Calculated properties

Formula & Space group & Functional & Result \\
\hline
In$_3$Zr & Pm$\bar{3}$m & DFT-r2SCAN & formation energy -0.28 eV per atom \\
MgSnSr & P6$_3$mc & DFT-r2SCAN & reflectance (450 nm) 52 %; reflectance (550 nm) 61 %; reflectance (633 nm) 61 %; reflectance (650 nm) 60 % \\
Ba$_3$P$_2$Pd$_9$Sb & P$\bar{3}$m1 & DFT-r2SCAN & electrons per atom (filled shells, Ba 5p) 6.0; band centre from the Fermi level (filled shells, Ba 5p) -13.42 eV; electrons per atom (filled shells, Pd 4d) 9.5; band centre from the Fermi level (filled shells, Pd 4d) -2.71 eV; electrons per atom (filled shells, Sb 5s) 1.5; band centre from the Fermi level (filled shells, Sb 5s) -10.28 eV \\
AlZr$_4$ & I4/m & DFT-r2SCAN & bulk modulus 96 GPa \\
Al$_3$AuGe$_2$Y$_3$ & P$\bar{6}$2m & DFT-r2SCAN & electrons per atom (filled shells, Y 4d) 2.2; band centre from the Fermi level (filled shells, Y 4d) -2.75 eV; electrons per atom (filled shells, Au 5d) 9.5; band centre from the Fermi level (filled shells, Au 5d) -6.27 eV; electrons per atom (filled shells, Al 3p) 2.2; band centre from the Fermi level (filled shells, Al 3p) -3.81 eV \\
C10H21Cl2N3OPt & P-1 & r2SCAN+rVV10 & electrons per atom (filled shells, N 2p) 3.4; band centre from the valence band top (filled shells, N 2p) -5.76 eV; electrons per atom (filled shells, H 1s) 0.7; band centre from the valence band top (filled shells, H 1s) -5.52 eV; electrons per atom (filled shells, Pt 5d) 8.6; band centre from the valence band top (filled shells, Pt 5d) -1.21 eV \\
FeO$_6$Sr$_3$Y & R$\bar{3}$c & r2SCAN+U & nearest neighbours (Fe–O) 2.06 Å; nearest neighbours (Y–O) 2.27 Å; nearest neighbours (Sr–O) 2.53 Å \\
AlLaSe$_2$ & Pm & DFT-r2SCAN & formation energy -1.57 eV per atom \\